Simulation summary

- rhombohedral perovskite LaAlO3, nitrogen substitutional on oxygen neighboring a nitrogen substitutional on oxygen, charge +3, C1 symmetry, atom: one of the defect's two N, with 1 N, 1 Al and 2 La as neighbours: r2SCAN highest single-atom vibrational wavenumber with all other atoms frozen 1350 cm-1, middle principal Einstein frequency of the atom with the rest of the lattice held fixed 407 cm-1, lowest principal Einstein frequency of the atom with the rest of the lattice held fixed 304 cm-1
- a-InGaZnO (In:Ga:Zn = 2:1:3), O atom (bonded to 1 Ga and 2 Zn; 2.77 Å from the defect) at an O vacancy holding one H (charge +1; as H on metal; the missing O was bonded to 1 Ga and 3 Zn; nearest metals Zn at 1.8 Å, Zn at 2.0 Å, Zn at 2.3 Å, Ga at 2.9 Å and Zn at 3.4 Å): r2SCAN (remark: not checked against measurements; a learned potential made the glass; without the cell's charged background, about 0.2 eV higher per unit of positive charge; with the core hole its sign may differ) initial-state oxygen 1s core-electron binding energy minus its mean value in the film without defects 0.06 eV, initial-state O 1s core-level shift (CLS) from the same atom's binding energy in the pristine structure 0.21 eV
- aqueous-phase Si–F bond cleavage by H2O in a Si(SiH3)3–F cluster representing silicon after halogen etching, associative reaction in pure water with 4 more waters included explicitly: LC-ωPBE-D3(BJ)/SMD//B3LYP-D4 (remark: this method missed its lab check) Gibbs free energy barrier at 25 °C (largest rise from the reactants or any preceding minimum) 72.7 kJ mol⁻¹, lg(k/s⁻¹) per bond from Eyring theory in pure H2O at 25 °C 0.1
- amorphous indium gallium oxide with an atomic In:Ga ratio of 2:1, O atom (bonded to 3 In and 1 Ga at 1.92 to 2.25 Å), no defects, quench #7: HSE06 on r2SCAN geometries (remark: such values missed their lab check; a learned potential made the glass) ¹⁷O quadrupole coupling C_Q (eQV_zz/h) -1.87 MHz
- amorphous Al2O3 between TiN(001) electrodes with 5.2 more O per nm², Al atom (bonded to 4 O at 1.73 to 1.98 Å; 2.1 Å from the defect's centre; 3.6 Å into the amorphous Al2O3 from the electrode's outer plane) at an O vacancy (2.1 Å into the amorphous Al2O3 from the electrode's outer plane) in a stack: LAK ΔSCF on r2SCAN geometries (remark: atoms' shifts narrowly missed their lab check; one small model of the interface; the stack has a lower, rebuilt form; the oxide's binding energies are probably too high) Al 2p CEBE (zero at EF, scale calibrated to one measured line) 75.30 eV
- ZnEt2 adsorbed on GaAs(110), with one OH on each top Ga and one H on each top As, associative (non-dissociative) adsorption at 0.74 nm⁻²: r2SCAN+rVV10 (remark: not checked against measurements; the surface is metastable, as it has a lower form) adsorption energy (negative if bound) -0.87 eV
- elementary step cyclo[CCH2CHCHCHCH2CH2CH]* → cyclo[CCHCH2CH2CHCHCHCH]* + H* on the Al/Cu-terminated θ-CuAl2(101) surface: RPBE//rev-vdW-DF2 forward activation barrier from the adsorbed reactant 1.18 eV
- rutile SnO2 (P42/mnm), N on O's site next to Zn on Sn's site, in its lowest form at each charge: HSE06 (remark: not checked against measurements) (2+/0) transition level above the valence band 2.23 eV, rate of change with pressure of ET − EV for the (+2/0) level -9 meV/GPa, pressure coefficient of the (+2/0) transition level relative to the conduction band, as depth below the CBM 64 meV/GPa
- alpha-Al2O3 (R-3c), C on Al's site next to a vacancy of O, net spin 1 μB at charge -2 and 0 μB at charge -3, in a metastable form at charge -2: r2SCAN (remark: it has rearranged away from the named sites; the same atoms are lower as another defect; one charge is never the lowest (negative U); a lower electronic state was found; such values missed their lab check) structural relaxation energy of the q = -3 state from the atomic positions of the q = -2 state 5.02 eV
- a-InGaZnO (In:Ga:Zn = 5:1:6), In atom (bonded to 6 O at 2.08 to 2.35 Å), no defects, quench #7: HSE06 on r2SCAN geometries (remark: such values missed their lab check, which had only other elements; a learned potential made the glass) ¹¹⁵In quadrupolar coupling constant C_Q -211 MHz
- InAlP2 (P-4m2), Ir on Al's site, in the growth that favours it most, with chemical potentials relative to the elements of -1.21 eV for Ir and -0.86 eV for Al: r2SCAN with HSE06 band edges (remark: the defect may not keep this charge in a larger cell; not checked against measurements) defect formation energy at the valence band maximum (q = +3) 2.56 eV
- B-Nb2O5, nickel interstitial: HSE06 nearest-neighbour Ni–O distance, charge state +4 1.80 Å, nearest-neighbour Ni–O distance, charge state +3 1.83 Å, nearest-neighbour Ni–O distance, charge state +2 1.99 Å, nearest-neighbour Ni–O distance, charge state +1 1.95 Å, nearest-neighbour Ni–O distance, charge state 0 1.97 Å
- wurtzite ZnO, missing zinc atom neighboring an indium substitutional on zinc, M_tot = 2 μ_B at q = +1, M_tot = 1 μ_B at q = 0: DD-r2SCAN (remark: such values missed their lab check) structural relaxation energy of the q = +1 state from the atomic positions of the q = 0 state 0.80 eV, Huang–Rhys factor in charge state +1, starting from the geometry of charge state 0 26, 1D effective phonon energy ħΩ, charge +1, +1/0 CCD 26 meV, structural relaxation energy of the q = 0 state from the atomic positions of the q = +1 state 0.96 eV, Huang–Rhys factor in charge state 0, starting from the geometry of charge state +1 27, 1D effective phonon energy ħΩ, charge 0, +1/0 CCD 32 meV
- the reaction Ru(Me-amd)2(CO)2* → Ru(CH3NC(CH3)NCH2)(Me-amd)(CO)2* + H* on Ru(0001) precovered with 12.6 Si per nm², 1.59 nm² cell, Me-amd: N,N'-dimethylacetamidinate: r2SCAN+rVV10//rev-vdW-DF2 (remark: this method puts whole depositions too far uphill; the surface itself rearranges; an adsorbed state may be short-lived; the layer rearranges into a higher form than its reference, and a lower one may exist; the layer has a lower arrangement that the search missed; the search may have missed a lower arrangement of the layer) surface reaction energy ΔE, each adsorbate in its own cell -3.21 eV
- BeTe (F-43m, cubic), tensile loading in the [100] direction, uniaxial stress state: PBEsol (remark: past the first instability in r2SCAN) σ_true (tension, ε = 45%) 24.7 GPa, σ_true (tension, ε = 47.5%) 24.3 GPa, σ_true (tension, ε = 50%) 22.5 GPa
- amorphous HfO2 between Pt(111) electrodes, Pt atom (bonded to 1 O at 2.00 Å and 9 Pt at 2.61 to 2.99 Å; bonded to the added O; 2.3 Å into the electrode from the electrode's outer plane) at interstitial O (2.9 Å into the electrode from the electrode's outer plane) in a stack: PBEsol ΔSCF on r2SCAN geometries (remark: atoms' shifts narrowly missed their lab check; one small model of the interface; the stack has a lower, rebuilt form; includes a wider rearrangement of the stack) Pt 4f binding energy shift with respect to the same atom without the defect 0.50 eV, Pt 4f ΔBE, initial-state part (with defect minus without, same atom) 0.43 eV, Pt 4f ΔBE, final-state part (with defect minus without, same atom) 0.07 eV
- carbon solute at the Σ3[1-10](112) symmetrical tilt grain boundary in body-centered cubic tantalum, 1 solute atom per 0.80 nm²: r2SCAN (remark: only its sign was checked against measurements; the host has moments that may be an artifact) change in ideal work of separation per segregant atom, Rice-Wang thermodynamic model, segregant at its most favourable site on either fracture surface (negative if embrittling) 0.34 eV, change in ideal work of separation per area, solute in its most stable free-surface site on either side 0.07 J/m2
- bare (110) surface of InP, band of the antisymmetric C-H stretch of CH3 bonded to N (the higher in wavenumber of 2 such; 2 modes per cell) at the reacting site after the step SiMe3(NMe2) → SiMe3* + NMe2*, simulation cell of 1.5 nm²: PBEsol (remark: not checked against measurements; the product may have lower forms; rough, from few k-points) IR intensity per cell summed over both in-plane directions 54 km/mol
- the reaction Si2H6* → 2 SiH3* on Si/Ti-terminated Ti5Si3(0001): harmonic transition-state theory on optB88-vdW//rev-vdW-DF2 (remark: the same calculation in rev-vdW-DF2 missed its lab check on barriers; the program warned about an electronic state; it probably has a faster way to split; no saddle, as the path falls straight to the products) log10 of the forward rate constant in s⁻¹ at 200 °C 10.9, log10 of the forward rate constant in s⁻¹ at 300 °C 10.9, log10 of the forward rate constant in s⁻¹ at 400 °C 11.0, log10 kb (s⁻¹ per site, unit coverages) at 300 °C -2.4, log₁₀ of the surface reaction probability per collision from the gas phase at 300 °C 0.0
- polar orthorhombic HfO2 (Pca21, orthorhombic), silicon substitutional on hafnium neighboring a magnesium substitutional on hafnium, charge -3, spin 1/2, about C1 symmetry, nucleus: O with 1 Si at 1.70 Å and 2 Hf at 2.08 to 2.23 Å, 1.7 Å from the atom with the most spin: r2SCAN on HSE06 geometries (remark: the electron may be partly the host's own; in a test radical the isotropic part was over 25% off the all-electron value) Fermi contact hyperfine coupling a_iso of ¹⁷O -44.2 MHz, ¹⁷O anisotropic hfi parameter (A∥ − a)/2 -6.61 MHz
- β-Si3N4(0001) slab capped with 6.0 NH2/nm² and 6.0 NH/nm², etch step (*N)2(*NH)Hf(NH2) + HF(g) → (*N)2(*NH)HfF + NH3(g) (HF replacing NH2; Hf in place of the reacting Si atom; the site also has a dative bond to *NH), in-plane cell area of 1.50 nm²: r2SCAN+rVV10 (remark: this method missed its lab check on barriers; a higher saddle may lie on the way; the saddle covers only a later part of the step; the saddle may be that of another motion) activation energy barrier with the start of the path taken as zero 0.27 eV, energy of the transition state with respect to the infinitely separated reactants -1.66 eV, effective barrier (largest energy rise from an earlier to a later state along the pathway, including desorption) 0.55 eV
- O at an interstitial site near the interface between (001)-oriented bixbyite In2O3 and an amorphous Al2O3 overlayer, interface 2, 2.7 Å into a-Al2O3, bonds to 1 Al + 1 In + 1 O (q = +2) and to 2 Al + 2 In (q = -2): HSE06 (remark: one site in one model; includes a wider rearrangement of the stack; the defect moves or rebonds away from this site; not converged with the cell's size; its depth differs with its charge; this method missed its lab check) effective correlation energy U_eff at charge state -1 -0.10 eV
- monoclinic ZrO2 (P21/c, monoclinic), hafnium substitutional on zirconium neighboring a germanium substitutional on zirconium, charge +1, spin 1/2, about C1 symmetry, nucleus: O with 3 Zr at 2.15 to 2.27 Å and 1 Hf at 2.26 Å, 2.52 Å from the atom with the most spin: HSE06 p-orbital spin population in the atom's PAW sphere 0.019 electrons
- cubic BAs, silver interstitial: DD-RSH-CAM + a hydrogenic model with r2SCAN's band mass (remark: a lower state may be missing; less sure for a partly filled d or f shell; this method missed its lab check) (1+/0) donor level above the valence band 1.75 eV, (1+/0) donor level below the conduction band 0.05 eV
- adsorbed HCOOH splitting into adsorbed HCO and OH on Rh(111) predosed with 1.9 (EtCp) per nm², A = 1.57 nm²: optB88-vdW//rev-vdW-DF2 (remark: the same calculation in rev-vdW-DF2 missed its lab check on clean surfaces' barriers; any barrier to entering the layer is left out) apparent activation energy relative to the gas-phase reactant -0.35 eV
- diffusion of the interstitial Al along the Σ13 (510)[001] symmetric tilt grain boundary in rock-salt TiN: PBEsol (remark: not checked against measurements) defect segregation energy with respect to bulk TiN (negative = bound) -8.50 eV
- ZrB2 (P6/mmm, hexagonal), F bound to the B vacancy, F neighboring 3 Zr and 4 B, vacancy creation included, reference states: F2(g) for added F, elemental boron for removed B: r2SCAN+rVV10 on rescaled r2SCAN geometries (remark: not checked against measurements) heat of solution without zero-point correction 2.48 eV, dissolution energy with r2SCAN zero-point correction 2.53 eV
- heterobilayer of HfSSe over ZrS2, stacked AbC BaC, with atomic planes Se, Hf, S from the bottom up in the upper layer, site letters run upward, cations lowercase and anions uppercase, layers constrained to equal in-plane lattice constants: LDA (remark: not checked against measurements) energy measured from that of the AbC AcB stacking sequence 8.12 meV per unit cell, vdW gap d_vdW (atomic plane to atomic plane) 2.924 Å, electrostatic potential step Δφ across the slab (vacuum above minus below) -21.7 mV, rigid-layer shear mode frequency 13.8 cm-1, ω_LBM (rigid layers) 35.9 cm-1
- oxidative attack of H2SO5 on the Ge–Si bond of the GeH(OH)2–SiH3 cluster model of SiGe in water, multi-step oxidation pathway, 3 extra explicit waters, 1 mol L⁻¹ pre-associated etchant: ωB97M-V/SMD//B3LYP-D4 (remark: this method missed its lab check) electronic energy change on forming the reactant complex from the isolated reactants -54.7 kJ mol⁻¹, relative electronic energy of TS1 (Si–O formation and 2 H transfers, separated reactants taken as zero) 21.5 kJ mol⁻¹, electronic energy of the first intermediate relative to the separated reactants (with the bond whole) 4.4 kJ/mol, E_elec(TS2, Ge–Si breaking and H transfer) − E_elec(separated reactants) 21.5 kJ mol⁻¹, electronic energy of the second intermediate relative to the separated reactants (with the bond broken and nothing in its place) -56.6 kJ/mol, electronic energy of the third transition state relative to the separated reactants (Ge-O forms, O-O breaks and 3 H transfers) -10.2 kJ/mol
- wurtzite Al0.67Sc0.33N with Zn on 8.33% of the cation sites and O on 8.33% of the anion sites, stress-free, one quasi-random Al28Sc16Zn4N44O4 cell, uniform polarization reversal through the layered hexagonal structure: r2SCAN+rVV10 spontaneous polarisation along c, taken as half the switched charge 100.8 μC cm⁻², mean anion displacement between the two polarization states, relative to the cations 0.991 Å, mean effective charge of an anion over its switching displacement -2.93 e
- AlAs (F-43m, cubic), isotropic in-plane tensile strain, (100) orientation, out-of-plane lattice spacing optimized: r2SCAN ΔV/V0 at 24% biaxial strain 5.4 %
- bixbyite In2O3, zinc substitutional on indium neighboring a tin substitutional on indium, charge +1, spin 1/2, on the In site with 6 O at a mean 2.19 Å and the In site with 6 O at a mean 2.19 Å, about C1 symmetry, nucleus: Sn with 6 O at 2.06 to 2.14 Å, part of the defect, 5.67 Å from the atom with the most spin: PBEsol on HSE06 geometries (remark: a lower, rearranged state exists; the isotropic part lacks core polarization) isotropic component of the tin-119 hyperfine tensor 11.2 MHz, anisotropic part (A∥ − a)/2 of the ¹¹⁹Sn hyperfine interaction -0.01 MHz